First-principles data

Q: What does r2SCAN meta-GGA give for hexagonal ordered Mo0.5W0.5N [P-6m2, #187] (1/1 SL)?
A: The density is 12.52 g/cm³, the mean distance to the nearest neighbour is 2.174 Å, the lattice constant a is 2.864 Å, the lattice constant c is 5.749 Å, the mean distance from W to its 6 nearest neighbours is 2.157 Å and the mean distance from Mo to its 6 nearest neighbours is 2.226 Å.

Q: What does HSE06 hybrid DFT give for tetragonal BaPbTi2O6 [P4mm, #99] (2/2 SL)?
A: The density is 6.992 g/cm³, the mean distance to the nearest neighbour is 2.039 Å, the lattice constant a is 3.918 Å, the lattice constant c is 16.59 Å, the mean distance from Pb to its 8 nearest neighbours is 2.695 Å and the mean distance from Ba to its 8 nearest neighbours is 2.763 Å.